First-principles data

amorphous HfO2 with 6.7 OH per 100 Å² of surface, reaction O-H* + Hf(NMe2)4 → O-Hf(NMe2)3* + HNMe2 (Hf(NMe2)4 = tetrakis(dimethylamido)hafnium), lateral cell area: 1.19 nm²
functional: r2SCAN+rVV10
remark: one patch of a glass that a learned potential made
H-N distance at the transition state (a bond that the reaction forms): 1.50 Å
Hf-O distance at the transition state (a bond that the reaction forms): 2.56 Å
O-H distance at the transition state (a bond that the reaction breaks): 1.10 Å
Hf-N distance at the transition state (a bond that the reaction breaks): 2.18 Å
lower bound on the transition state's imaginary frequency: 164 cm-1

amorphous SiO2 with 4.1 OH per 100 Å² of surface, reaction O-H* + SiMe2(NMe2)2 → O-SiMe2(NMe2)* + HNMe2 (SiMe2(NMe2)2 = bis(dimethylamino)dimethylsilane), lateral cell area: 1.45 nm²
functional: r2SCAN+rVV10
remark: one patch of a glass that a learned potential made; the slab has a lower form
H-N distance at the transition state (a bond that the reaction forms): 1.02 Å
Si-O distance at the transition state (a bond that the reaction forms): 2.20 Å
O-H distance at the transition state (a bond that the reaction breaks): 1.95 Å
Si-N distance at the transition state (a bond that the reaction breaks): 1.93 Å
lower bound on the transition state's imaginary frequency: 80 cm-1
zero-point correction to the transition-state energy (relative to the separated reactants): 0.21 eV